First-principles data

Calculations on an O atom (bonded to 3 Ga; 3.68 Å from the defect) at an O vacancy holding two H (charge 0; as two H on metals; the missing O was bonded to 3 Ga; nearest metals Ga at 1.7 Å, Ga at 1.9 Å, Ga at 2.1 Å, Ga at 2.9 Å and Ga at 3.2 Å) in amorphous Ga2O3 with r²SCAN (remark: not checked against measurements; a learned potential made the glass; with the core hole its sign may differ) yield an initial-state oxygen 1s core-electron binding energy minus its mean value in the film without defects of 0.40 eV and an initial-state O 1s core-level binding energy shift relative to the same atom in the defect-free structure of 0.00 eV.
With r2SCAN + Boltzmann transport with a constant relaxation time, we obtain for CaPb (P4/mmm) (r2SCAN structure) (remark: this method missed its lab check on Hall coefficients for a constant mean free path; the lattice has imaginary phonons at 295 K in one or more functionals; the mean Hall coefficient's sign depends on the scattering that is assumed; so anisotropic that a polycrystal's value can lie far from the mean) a 295 K ordinary Hall coeff. (low field, B along a, − for electrons, + for holes) of 0.184 ×10⁻¹⁰ m³/C, a low-field ordinary Hall coeff. (295 K, B ∥ c, n-type negative) of -0.525 ×10⁻¹⁰ m³/C and an ordinary Hall effect (OHE) coefficient averaged over orientations at 295 K (weak field, negative for electrons) of -0.053 ×10⁻¹⁰ m³/C.
Calculations on gaseous Ir(C5Me5)(CO)⁺ (doublet, cation of: carbonyl(pentamethylcyclopentadienyl)iridium) with ωB97X-D3(BJ) yield a charge on the Ir atom from Hirshfeld population analysis (HPA) of 0.28 e, a Hirshfeld charge on the pentamethylcyclopentadienyl ligand of 0.63 e, a Hirshfeld charge on the CO ligand of 0.08 e, a Hirshfeld spin on Ir of 0.54, a Hirshfeld spin population on the pentamethylcyclopentadienyl ligand of 0.32 and a Hirshfeld fragment spin population ρ$_{spin}$ of the carbonyl ligand of 0.14.
With LAK, we obtain for rock-salt yttrium monobismuthide (Fm$\bar{3}$m) (r2SCAN lattice parameters and atomic positions) (remark: without dispersion, so weakly bound layers or chains may lie too far apart) an average Fermi velocity of 7.37 ×10⁵ m/s.
With HSE06-D3(BJ)//r2SCAN+rVV10, we obtain for the reaction Zr* + 4 F* + 3 Hhfac(g) → ZrF(hfac)3(g) + 3 HF(g) at the added Zr atom (originally bonded to 6 F) on β-ZrF$_{4}$(100) carrying one extra ZrF$_{4}$ formula unit (1.54 nm^2 surface supercell) (remark: r2SCAN+rVV10 missed its lab check on which materials etch) a total reaction energy per atom removed of 1.26 eV.
Calculations on (O$_{2}$)_i in amorphous In–Ga–Zn–O (In:Ga:Zn = 1:1:2) (site: beside a void, form at q = 0: triplet O$_{2}$, metal bonds: none on either O) with r²SCAN (remark: a learned potential made the glass; not checked against measurements, and a related check on crystals missed; one site in one model; includes a lasting rearrangement of the glass) yield a (0/2-) level's depth below the conduction band minimum of 0.73 eV, a (0/-) level's depth below the conduction band minimum of 0.65 eV and a (-/2-) level's depth below the conduction band minimum of 0.80 eV.
Calculations on the gas-phase DEA channel CoCl(CO)$_{2}$ + e⁻ → CoCl(CO)⁻ + CO with CCSD(T)//ωB97X-D3(BJ) (remark: not checked against measurements) yield an E$_{th}$ (thermochemical, 0 K) of -1.03 eV.
With scalar-relativistic MP2, we obtain for an isolated pair of neutral Na and Ta atoms (lowest electronic state found, relative to the separate atoms) (remark: not checked against measurements; lacks spin-orbit coupling, which matters here; less sure, as one determinant describes the pair poorly) a pair potential V(r) at r = 1.5 Å of 12.37 eV, a pair potential V(r) at r = 1.6 Å of 8.594 eV, a pair potential V(r) at r = 1.8 Å of 4.453 eV and a pair potential V(r) at r = 2.2 Å of 0.997 eV.
With PBE0-D3(BJ)//ωB97X-D3(BJ), we obtain for the gas-phase dissociative electron attachment e⁻ + Ti(NH2)2(NMe2)2 → Ti(NH2)2(NMe2)⁻ + NMe2 (remark: not checked against measurements; a ground state's spin is unsure) an E$_{th}$ (thermochemical, 0 K) of 3.27 eV.
Calculations on a Ga atom (neighbours O at 1.87, 1.93, 1.98 and 2.02 Å; H at 1.79 Å; nearest metal Ga at 2.83 Å; 1.74 Å from the defect) at an O vacancy holding one H (charge 0; as H on metal; the missing O was bonded to 3 Ga; nearest metals Ga at 1.7 Å, Ga at 1.7 Å, Ga at 2.0 Å, Ga at 3.3 Å and Zn at 3.4 Å) in amorphous Ga-Zn oxide (Ga:Zn = 2:1) with HSE06 on r2SCAN geometries (remark: not checked against measurements; a learned potential made the glass; this method's Ga and In couplings were 30 to 70% too small in two measured radicals; the isotropic part lacks core polarization; this form is never the stable one in HSE06) yield an isotropic hyperfine coupling a$_{iso}$ of gallium-69 of 99.0 MHz, a principal hyperfine parameter A$_{ii}$(⁶⁹Ga), smallest by absolute value of 84.0 MHz, a principal ⁶⁹Ga hyperfine coupling constant of intermediate magnitude of 85.0 MHz and a largest-magnitude principal value of the ⁶⁹Ga hyperfine tensor of 129 MHz.
With rev-vdW-DF2//r2SCAN+rVV10, we obtain for initially clean Cu(111) after adsorption of 9.1 Br atoms per nm² (0.66 nm^2 surface supercell) (remark: a rebuilt layer, which a real surface needn't reach; r2SCAN+rVV10 missed its lab check on level shifts) an electronic work function of 6.42 eV and a modification-induced work function change, ΔΦ of 1.37 eV.
Calculations on GaMe3 adsorbed on fluorinated monoclinic HfO2(001), with 7.6 bridging F per nm² (adsorbed without dissociation, 0.95/nm²) with ωB97M-V//r2SCAN+rVV10 (remark: not checked against measurements; one of several forms of this termination; the surface is metastable, as it has a lower form) yield an adsorption energy, defined as E(adsorbate/surface) − E(surface) − E(free adsorbate) of -1.15 eV.
With HSE06 on r2SCAN+rVV10 geometries, we obtain for the 180° polarization domain wall on (10$\bar{1}$0) in wurtzite-structure Al$_{0.917}$Lu$_{0.083}$N (IDB* zigzag inversion boundary, a single random decoration of 216 lattice sites) (remark: not checked against measurements) a domain wall formation energy (DWE) of 195 mJ/m² and a mean barrier for sideways motion of the flat domain wall by one step of 524 mJ/m².
Calculations on gaseous HfCpMe3 (name: (cyclopentadienyl)trimethylhafnium) with ωB97M-V//ωB97X-D3(BJ) (remark: the ion is at best metastable) yield a Hf 5d contribution to the orbital occupied by the extra electron at the optimized anion geometry of 64 %, a C 2p contribution to the orbital occupied by the extra electron at the optimized anion geometry of 19 %, a H 1s contribution to the orbital occupied by the extra electron at the optimized anion geometry of 6 %, a Hf 6s contribution to the orbital occupied by the extra electron at the optimized anion geometry of 5 %, a contribution from outside the free atoms' occupied shells to the extra electron's orbital in the optimised anion of 6 % and a r$_{rms}$ of the extra electron's orbital in the relaxed anion of 2.0 Å.
Calculations on the elementary step cyclo[C(CH$_{2}$)CHCHCHCHCH]* → cyclo[C(CH)CHCHCHCHCH]* + H* on the Mo(110) surface with harmonic transition-state theory on optB88-vdW//rev-vdW-DF2 (remark: the same calculation in rev-vdW-DF2 missed its lab check on barriers) yield a decadic logarithm of the forward rate coefficient in s⁻¹ at 200 °C of 5.5, a decadic logarithm of the forward rate coefficient in s⁻¹ at 300 °C of 6.8, a decadic logarithm of the forward rate coefficient in s⁻¹ at 400 °C of 7.8 and a log10 of the reverse reaction rate per site in s⁻¹ at unit coverages and 300 °C of 5.3.
With r2SCAN-D4//ωB97X-D3(BJ), we obtain for gaseous SiEtF3 (name: ethyltrifluorosilane) (remark: not checked against measurements; the ion is at best metastable) an anion VDE of 1.67 eV.
With r2SCAN ΔSCF, we obtain for an O atom (of a hydroxyl; neighbours Ga at 1.88 Å (which has 4 O), In at 2.15 Å (5 O); H at 0.993 Å; 0.99 Å from the defect) at an O vacancy holding two H (charge +2; as one H on metal and a hydroxyl; the missing O was bonded to 2 In and 2 Zn; nearest metals Zn at 1.9 Å, Zn at 2.0 Å, In at 2.3 Å, In at 2.7 Å and Ga at 3.5 Å) in amorphous InGaZnO4 of low density (5.24 g/cm³) (remark: a learned potential made the glass; without the cell's charged background, about 0.2 eV higher per unit of positive charge) an O 1s core-level binding energy shift relative to the O average in the defect-free film of 1.09 eV.
With transition-state theory on optB88-vdW//r2SCAN+rVV10, we obtain for the reaction O-H* + Ru(dmpd)2 → O-Ru(dmpd)* + Hdmpd (Ru(dmpd)2 = bis(2,4-dimethylpentadienyl)ruthenium) at a full inhibitor layer of acetic acid (bound by AcOH + OH* → C2H3O2* + H2O; 0.7 per nm²) on methylated amorphous SiO$_{2}$ with 2.8 Si-CH$_{3}$/nm² and 1.4 OH/nm² (model of SiOCH) (A = 1.45 nm², P = 10 Pa) (remark: not checked against measurements; a higher saddle may lie on the way; from a constrained structure, not a true saddle; one patch of a glass that a learned potential made; the slab may have a lower form; the true top may be higher; with estimated vibrations) a log10 of the site-normalized net reaction rate in s⁻¹ at 150 °C, with competing channels neglected of -22.0, a log10 of the site-normalized net reaction rate in s⁻¹ at 250 °C, with competing channels neglected of -17.9 and a log10 of the site-normalized net reaction rate in s⁻¹ at 350 °C, with competing channels neglected of -15.1.
Calculations on an O atom (bonded to 1 In, 1 Ga and 2 Zn; 3.46 Å from the defect) at interstitial H (charge -1; as a hydroxyl; nearest metals Zn at 2.5 Å, In at 2.7 Å, Ga at 2.8 Å, In at 2.8 Å and In at 3.0 Å) in amorphous oxide with a metal composition of In:Ga:Zn = 1:3:2 with HSE06 on r2SCAN geometries (remark: such values missed their lab check; a learned potential made the glass; metals trap two of the electrons, and in HSE06 such forms are almost never as stable as charge +1; includes a lasting rearrangement of the glass) yield a ¹⁷O quadrupolar coupling constant C_Q of 1.91 MHz.
Calculations on the gas-phase dissociation CH3CF2CH3 → CH3CFCH3 + F (parent molecule: 2,2-difluoropropane) with CCSD(T)//ωB97X-D3(BJ) (remark: not checked against measurements) yield a bond strength (BDE, 0 K) of 5.22 eV.
With ωB97X-D3(BJ), we obtain for gaseous GaCl3(NH3)⁺ (doublet, cation of: amminetrichlorogallium) a minimum center–ligand bond length r(Ga–Cl) of 2.079 Å, a longest centre–ligand distance r$_{max}$(Ga–Cl) of 2.219 Å, a Ga-N internuclear distance of 2.009 Å, a narrowest Cl–Ga–Cl angle of 74 °, a max. bond angle Cl-Ga-Cl of 128 ° and a smallest angle between Ga–Cl and Ga–N bonds at the same Ga atom of 106 °.
Calculations on a shorted parallel-plate capacitor made of (0001)-oriented WZ AlN and (111)-oriented, nitrogen-terminated TiN electrodes (monodomain ferroelectric 8 cation layers thick, rocksalt-structured TiN strained to be commensurate with it, sharp interfaces) with TASK on r2SCAN+rVV10 geometries (remark: the same calculation in HSE06 missed its lab check; an electrode reconstructed; sensitive to the k-mesh) yield an electron barrier height for polarization directed away from the interface of 3.39 eV, an electron barrier height for polarization directed toward the interface of 3.90 eV, a p-type SBH (polarization away from the interface) of 2.63 eV and a Φ$_{p}$ (P pointing toward the interface) of 2.12 eV.
Calculations on CH$_{3}$CH$_{2}$CH$_{3}$* -> CH$_{3}$CH$_{2}$CH$_{2}$* + H* on IrSi(011) with Si termination, in the b < a < c setting with harmonic transition-state theory on RPBE//rev-vdW-DF2 (remark: the reactant is unbound in this method, so this means little) yield a decadic logarithm of the forward rate coefficient in s⁻¹ at 200 °C of -0.8, a decadic logarithm of the forward rate coefficient in s⁻¹ at 300 °C of 1.4 and a decadic logarithm of the forward rate coefficient in s⁻¹ at 400 °C of 2.9.
With transition-state theory on r2SCAN-D4//PBE0-D3(BJ), we obtain for the gas-phase reaction Pt(iPr-amd)2 + H2O → Pt(OH)(iPr-amd) + HiPr-amd (iPr-amd: N,N'-diisopropylacetamidinato) (remark: not checked against measurements; the saddle lies below the separated products; the barrier from the reactants' complex may be much higher) a base-10 logarithm of the per-molecule reaction rate in s⁻¹ at 200 °C and p(co-reactant) = 100 Pa of -4.5, a base-10 logarithm of the per-molecule reaction rate in s⁻¹ at 300 °C and p(co-reactant) = 100 Pa of -3.4 and a base-10 logarithm of the per-molecule reaction rate in s⁻¹ at 400 °C and p(co-reactant) = 100 Pa of -2.7.